{"compound": "gas-phase reaction BCl2(NiPr2) → BHCl2 + iPrN=CMe2", "method": "ωB97M-V//PBE0-D3(BJ) in PySCF", "remark": "not checked against measurements", "reaction enthalpy at 298 K [kJ/mol]": 194.9}
{"compound": "amorphous hydrogenated silicon carbonitride (a-SiCN:H) containing 39 at.% hydrogen (Si₃₆N₂₂C₂₈H₅₄ model)", "system": "one NO molecule, transition state with closest guest–host pair N···H at 2.12 Å, in one cell's bottleneck centred 1.95 Å from the nearest atom of the glass without the guest", "method": "r²SCAN+rVV10", "remark": "the glass is a bond-switching model; the search can miss sites where the gas takes an electron or reacts", "Bader charge of the molecule [e]": -0.08, "share of the free molecule's spin that stays on it": 0.96, "bond length in the molecule [Å]": 1.170, "largest displacement of an atom of the glass [Å]": 0.60, "strain energy of the glass [eV]": 0.14}